DFT results

Dy3ReO7 [C2221], at 300 K by DFT (r2SCAN) -> frequency below which heat is carried in 100 nm grains (50%) 61 cm-1, frequency below which heat is carried in 100 nm grains (90%) 197 cm-1
InPt5As [P4/mmm, no. 123], negative charge carriers (e⁻) by HSE06 with spin–orbit coupling -> Seebeck coefficient at 900 K (doping 1e+18 per cm³) -6 μV/K, Seebeck coefficient at 900 K (doping 1e+19 per cm³) -6 μV/K, Seebeck coefficient at 900 K (doping 1e+20 per cm³) -7 μV/K, Seebeck coefficient at 900 K (doping 1e+21 per cm³) -17 μV/K
La2CoGeO6 [P21/c], at 300 K by r2SCAN+U -> frequency below which heat is carried (50%) 52 cm-1, frequency below which heat is carried (90%) 219 cm-1
Sr2B2S5 [P1, no. 1] by r2SCAN and r2SCAN+rVV10 (remark: signs depend on the cell's orientation) -> Pockels coefficient (r53) -2.52 pm/V, Pockels coefficient (r31) -1.89 pm/V, Pockels coefficient (r32) -1.54 pm/V, Pockels coefficient (r13) -1.49 pm/V, Pockels coefficient (r43) -1.34 pm/V, Pockels coefficient (r21) 1.08 pm/V
laurionite-type PbOHI by DFT (r2SCAN) -> rms displacement along one axis at 298 K (Pb) 0.158 Å, rms displacement along one axis at 298 K (O) 0.139 Å, rms displacement along one axis at 298 K (H) 0.219 Å, rms displacement along one axis at 298 K (I) 0.146 Å
GaMgSb [Pnma, no. 62] by DFT (r2SCAN) -> vibrational free energy (50 K) 20 meV/atom, vibrational free energy (100 K) 13 meV/atom, vibrational free energy (200 K) -15 meV/atom, vibrational free energy (298 K) -55 meV/atom, vibrational free energy (600 K) -221 meV/atom, vibrational free energy (1000 K) -501 meV/atom
DyAsO4 [I4_1/amd, no. 141], mobile holes (h⁺) by hybrid DFT (HSE06) -> highest power factor over relaxation time (300 K) 32 ×10¹⁰ W/(m K² s), highest power factor over relaxation time (600 K) 58 ×10¹⁰ W/(m K² s), highest power factor over relaxation time (900 K) 66 ×10¹⁰ W/(m K² s)
Mn2As2O7 [C2/m, no. 12] by r2SCAN+U -> percent change of axes for 1 percent of volume (a) 0.33, percent change of axes for 1 percent of volume (b) 0.46, percent change of axes for 1 percent of volume (c) 0.28